Simulation summary

Al on Ga's site next to a vacancy of Ga in InGaZnO4 (space group P2/m) (Ga and Zn ordered in rows, charge -2, spin 1/2, about Cs symmetry, nucleus: Ga with 4 O at 1.80 to 1.94 Å, 4.09 Å from the atom with the most spin, mean of 2 alike) was studied in HSE, where its quadrupole coupling eQVzz/h of ⁶⁹Ga equals -31.1 MHz, its field-gradient asymmetry η equals 0.51 and its net spin on the atom (in its Voronoi cell) equals 0.000 electrons.
Interstitial F next to interstitial H in wurtzite GaN (space group P63mc) (charge +1, spin 1/2, about C1 symmetry, nucleus: Ga with 4 N at 1.92 to 1.95 Å, 4.38 Å from the atom with the most spin) was studied in DD-PBE0 on HSE06 geometries (remark: a lower, rearranged state exists), where its quadrupole coupling eQVzz/h of ⁶⁹Ga equals 5.04 MHz and its net spin on the atom (in its Voronoi cell) equals 0.003 electrons.
A vacancy of Ga in β-Ga2O3 (space group C2/m) (charge +2, spin 3/2, on the Ga site with 4 O at a mean 1.84 Å, about C1 symmetry, nucleus: Ga with 6 O at 1.90 to 2.11 Å, 1.98 Å from the atom with the most spin) was studied in r2SCAN on HSE06 geometries (remark: a lower, rearranged state exists; the state is in doubt; the ground state is unsure), where its quadrupole coupling eQVzz/h of ⁶⁹Ga equals 16.7 MHz and its net spin on the atom (in its Voronoi cell) equals -0.008 electrons.
Within HSE, a Ga_Si center in low quartz (silicon(IV) oxide) (charge 0, spin 1/2, about C1 symmetry, nucleus: Ga with 4 O at 1.76 to 2.00 Å, part of the defect, 2.0 Å from the atom with the most spin) (remark: HSE06, which gave the structure, may spread the hole too far) is found to have a quadrupole coupling eQVzz/h of ⁶⁹Ga of 65.3 MHz, a field-gradient asymmetry η of 0.10, a net spin on the atom (in its Voronoi cell) of -0.007 electrons, a net s spin on the atom (in its PAW sphere) of -0.003 electrons, a net p spin on the atom (in its PAW sphere) of -0.007 electrons and a net d spin on the atom (in its PAW sphere) of -0.001 electrons.